Simulation summary

compound & space group & system & method & result \\
\hline
rhombohedral Ti₂RhNiSb₂ & R3m, No. 160 & Ga at the Sb position (next to 3 Ni, 1 Rh and 6 Ti), 1 in 8 & DFT-r2SCAN & mean density of states in a window of roughly ±0.4 eV centred on EF 0.682 states/eV per atom \\
hexagonal YAlCO (112̄0) & P6₃mc, No. 186 & 5.1 Å film & DFT-PBEsol & surface energy σ 1.9 J/m2 \\
monoclinic YSc₂InN₄ & P2/m, No. 10 & neutral In on the Y site, 32-atom cell & GW (G₀W₀@r2SCAN) & calculated widest band gap in the vicinity of the Fermi level 1.863 eV; calculated occupied-unoccupied gap 1.863 eV \\
tetragonal BeCN₂ & I4̄m2, No. 119 & - & DFT-PBEsol & CBM effective mass 0.75 m_e \\